First-principles data

## the gas-phase oxidative addition Mo(CH2CHCHCH2)2 + H2 → MoH2(CH2CHCHCH2)2
ωB97X-D3(BJ) results
entropy change of the reaction at 298 K and 1 bar: -145.6 J/(mol K)
ZPE correction to ΔH_rxn: 21.7 kJ/mol

## gas-phase ligand exchange Sc(Me-amd)Cp2 + SiH3N(CH3)2 → Sc(N(CH3)2)Cp2 + SiH3N(C(CH3)(NCH3))(CH3), Me-amd: N,N'-dimethylacetamidinate
ωB97X-D3(BJ) results
entropy change of the reaction at 298 K and 1 bar: -23.0 J/(mol K)
ZPE correction to ΔH_rxn: 4.3 kJ/mol

## gas-phase protolysis MoH2(EtCp)2 + HCOOH → MoH(EtCp)2(HCOO) + H2
ωB97X-D3(BJ) results
entropy change of the reaction at 298 K and 1 bar: -63.4 J/(mol K)
ZPE correction to ΔH_rxn: -17.2 kJ/mol

## the gas-phase ligand exchange MoO2(acac)2 + SiH2Cl2 → MoO2(acac)Cl + SiH2ClOC(CH3)(CHC(CH3)(O)), acac: acetylacetonate
ωB97X-D3(BJ) results
entropy change of the reaction at 298 K and 1 bar: 28.7 J/(mol K)
ZPE correction to ΔH_rxn: 1.8 kJ/mol

## the gas-phase reaction HfCp2Cl2 + Si(NH2)4 → Hf(NHSi(NH2)3)Cp2Cl + HCl, second reactant: a molecular model of an amino group; surface modeled: silicon nitride
ωB97X-D3(BJ) results
entropy change of the reaction at 298 K and 1 bar: -30.5 J/(mol K)
ZPE correction to ΔH_rxn: -11.3 kJ/mol

## the gas-phase abstraction Cu(iPr-amd) + O → Cu(CH3CH(CH3)NC(CH2)NCH(CH3)CH3) + OH, iPr-amd: N,N'-diisopropylacetamidinate
ωB97X-D3(BJ) results
entropy change of the reaction at 298 K and 1 bar: 23.1 J/(mol K)
ZPE correction to ΔH_rxn: -14.2 kJ/mol

## homogeneous gas-phase protolytic reaction between Ga(NH2)F2 and NH3 producing Ga(NH2)2F and HF
ωB97X-D3(BJ) results
entropy change of the reaction at 298 K and 1 bar: 8.0 J/(mol K)
ZPE correction to ΔH_rxn: -5.8 kJ/mol

## homogeneous gas-phase protolytic reaction between ZrF4 and H2O2 producing Zr(OOH)F3 and HF
ωB97X-D3(BJ) results
entropy change of the reaction at 298 K and 1 bar: -2.7 J/(mol K)
ZPE correction to ΔH_rxn: -5.2 kJ/mol

## gas-phase OA reaction Ir(hfac)(CO) + SiH2Cl2 ⟶ IrH(SiHCl2)(hfac)(CO), hfac: hexafluoroacetylacetonate
ωB97X-D3(BJ) results
entropy change of the reaction at 298 K and 1 bar: -172.5 J/(mol K)
ZPE correction to ΔH_rxn: 5.4 kJ/mol

## the gas-phase reaction Ti(tBu)(OMe)3 → Ti(OMe)3 + tBu
PBE0-D3(BJ) results
entropy change of the reaction at 298 K and 1 bar: 209 J/(mol K)

## gas-phase abstraction Co(EtCp)2 + OH → Co(cyclo[C(CHCH3)CHCHCHCH])(EtCp) + H2O
ωB97X-D3(BJ) results
entropy change of the reaction at 298 K and 1 bar: 21.2 J/(mol K)
ZPE correction to ΔH_rxn: -0.2 kJ/mol

## the gas-phase reaction HfH(OMe)3 → Hf(OMe)3 + H
PBE0-D3(BJ) results
remark: not checked against measurements
entropy change of the reaction at 298 K and 1 bar: 128 J/(mol K)

## gas-phase protonolysis RuOF4 + (CH3)3CNH2 → RuO((CH3)3CNH)F3 + HF
ωB97X-D3(BJ) results
entropy change of the reaction at 298 K and 1 bar: -25.5 J/(mol K)
ZPE correction to ΔH_rxn: -6.4 kJ/mol

## the gas-phase protolysis ZrH3Cl + H2 → ZrH4 + HCl
ωB97X-D3(BJ) results
entropy change of the reaction at 298 K and 1 bar: 8.8 J/(mol K)
ZPE correction to ΔH_rxn: 1.3 kJ/mol

## vapor-phase ligand metathesis of AlH(C2H5)(CH3) with Zn(C2H5)2 giving AlH(C2H5)2 and Zn(C2H5)(CH3)
ωB97X-D3(BJ) results
entropy change of the reaction at 298 K and 1 bar: -6.2 J/(mol K)
ZPE correction to ΔH_rxn: -0.1 kJ/mol

## the gas-phase ligand exchange SiH2I2 + In(CH3)3 → SiHI2CH3 + InH(CH3)2
ωB97X-D3(BJ) results
entropy change of the reaction at 298 K and 1 bar: -8.0 J/(mol K)
ZPE correction to ΔH_rxn: -0.6 kJ/mol